Simulation summary

Q: What does CCSD(T)//ωB97X-D3(BJ) give for the gas-phase dissociative electron attachment e⁻ + CHF2CF2 → C2HF3 + F⁻ (parent molecule: 1,1,2,2-tetrafluoroethyl radical) (remark: not checked against measurements)?
A: The thermochemical onset at 0 K is -0.85 eV.

Task: estimate the r2SCAN-D4//ωB97X-D3(BJ) result for the dissociation of PdOCl into PdO and Cl in the gas phase (remark: not checked against measurements).
Answer: bond cleavage energy at 0 K 3.51 eV

Task: estimate the r2SCAN result for an O atom (bonded to 1 In and 3 Zn; 3.98 Å from the defect) at an O vacancy holding one H (charge -1; as H on metal; the missing O was bonded to 2 In, 1 Ga and 1 Zn; nearest metals In at 1.9 Å, Ga at 1.9 Å, Zn at 2.0 Å, In at 2.7 Å and Ga at 3.6 Å) in a-InGaZnO4 cooled at a rate of 270 × 10¹² K/s (remark: such values missed their lab check; a learned potential made the glass; it may ionize in a larger cell; metals trap two of the electrons, and in HSE06 such forms are almost never as stable as charge +1).
Answer: ¹⁷O NMR quadrupolar coupling parameter C_Q -2.78 MHz and EFG asymmetry parameter η 0.51

Q: What does ωB97M-V//ωB97X-D3(BJ) give for the electron-induced ion-pair dissociation of gaseous SiF3(OAc) into the SiF3⁻ anion and a rearranged OAc⁺ cation (remark: not checked against measurements)?
A: The thermochemical onset at 0 K is 10.55 eV.

Q: What does r2SCAN give for the O-C pair (O(i)–C(i)) in 4H-silicon carbide (4H polytype, charge 0, C1 symmetry, local vibrational mode: the highest of 6)?
A: The harm. freq. is 1254 cm-1, the vibrational frequency in the harmonic approximation with the defect's C labelled as ¹³C rather than ¹²C is 1221 cm-1, the harmonic vibrational frequency with ¹⁸O substituted for ¹⁶O at the defect O atom is 1252 cm-1 and the wavenumber ν̃ in the harmonic approximation (C-13 replacing one C-12 atom 1.52 Å away from the defect's C) is 1245 cm-1.

Task: estimate the B2GP-PLYP-D3(BJ)//ωB97X-D3(BJ) result for the gas-phase dissociative electron attachment e⁻ + HfMe2 → HfMe + CH3⁻ (remark: not checked against measurements; the spin-orbit correction may lower a closed shell slightly too much).
Answer: thermochemical onset at 0 K 3.07 eV

Task: estimate the RPBE//r2SCAN+rVV10 result for the etch step (*O)SiF3 + H2O(g) → *OH + SiF3(OH)(g) (H2O breaking the last Si-O back bond) on SiO2(101) surface in the α-cristobalite phase with a silanol number of 4.9 OH/nm² (single silanols) (lateral cell size: 1.63 nm²) (remark: not checked against measurements).
Answer: binding energy of the reactant to the surface (negative if bound) -0.15 eV, ΣE(isolated products) − ΣE(isolated reactants) 0.10 eV, adsorbed product complex energy with respect to the isolated reactants -0.17 eV and desorption energy E_des of the volatile product 0.27 eV

Task: estimate the rev-vdW-DF2 result for F adatoms on the Al-terminated (110) surface of γ-TiAl (periodic surface cell of 1.37 square nanometres) (remark: not checked against measurements; the surface itself rearranges; at best metastable in rev-vdW-DF2; lies above a mixture of thinner and denser layers in rev-vdW-DF2; may be far too high, as forms that rebuild the surface were set aside).
Answer: ΔEf per adsorbate at 21.2 nm^-2 vs. F2(g), mean -4.41 eV

Q: What does r2SCAN give for Al on Ti's site in anatase TiO2 (space group I41/amd) (charge -1, atom: Ti with 6 O at 1.87 to 2.00 Å, 3.7 Å from the defect)?
A: The ground-state Bader charge of Ti is 2.32 e and the shift in the QTAIM atomic charge of Ti from its value in the defect-free crystal is -0.01 e.

Task: estimate the harmonic transition-state theory on optB88-vdW//rev-vdW-DF2 result for the reaction H2O* + I* → HI* + OH* on the Ni(111) surface (remark: the same calculation in rev-vdW-DF2 missed its lab check on barriers).
Answer: log10 of the forward rate constant in s⁻¹ at 200 °C, per site at unit coverages -5.9, log10 of the forward rate constant in s⁻¹ at 300 °C, per site at unit coverages -2.8, log10 of the forward rate constant in s⁻¹ at 400 °C, per site at unit coverages -0.7 and log10 of the site-normalized backward rate constant in s⁻¹ at unit coverages, 300 °C 10.3

Q: What does ωB97X-D3(BJ) give for gaseous MnMe2 (name: dimethylmanganese)?
A: The zero-point vibrational energy (ZPVE) is 1.858 eV.

Q: What does RPBE//rev-vdW-DF2 give for the reaction Ni(tmeda)Cl2* + Si* → Ni(tmeda)Cl* + SiCl* on Si-terminated NiSi2(111) (tmeda: tetramethylethylenediamine) (remark: further bonds break past the saddle)?
A: The barrier height from the separately adsorbed reactants is 0.67 eV.

Task: estimate the r2SCAN result for a Zn atom (bonded to 4 O; to 5 O without the defect; 3.17 Å from the defect) at an O vacancy holding two H (charge 0; as two H on metals; the missing O was bonded to 3 In and 1 Zn; nearest metals In at 2.0 Å, In at 2.5 Å, Zn at 2.5 Å, In at 2.7 Å and In at 2.8 Å) in amorphous mixed oxide of indium, gallium and zinc in the atomic proportions 5:1:3 (remark: not checked against measurements; a learned potential made the glass; includes a lasting rearrangement of the glass; with the core hole its sign may differ).
Answer: initial-state ΔBE(Zn 1s) vs. the Zn mean in the defect-free film -0.12 eV and Zn 1s binding energy shift without final-state effects, relative to the same atom in the absence of the defect 0.44 eV

Task: estimate the optB88-vdW//rev-vdW-DF2 result for H loss from adsorbed cyclopentadienyl to give cyclo[CCHCHCHCH]* and H* on Mo(111) (remark: not checked against measurements).
Answer: ΔrE for separately adsorbed species 0.03 eV

Q: What does PBEsol give for the band of the antisymmetric C-H stretch of CH3 bonded to C (6 modes per cell) at the reacting site after the step N-H* + Hf(NEtMe)4 → N-Hf(NEtMe)3* + HNEtMe on β-Si3N4(0001) with 6.0 NH2 and 6.0 NH per nm² (1.5 nm² cell) (remark: the product may have lower forms)?
A: The average length of the bonds undergoing the stretching vibration is 1.104 angstrom.

Q: What does r2SCAN+rVV10 give for the tetragonal polymorph of HfO2 (P42/nmc) with 6.25% of its cation sites taken by Lu and 6.25% by Ta (zero external stress, random alloy modelled by one Hf28Lu2Ta2O64 SQS) (remark: the tetragonal cell is distorted, and is tetragonal only on average)?
A: The volume per cation site is 33.21 Å^3.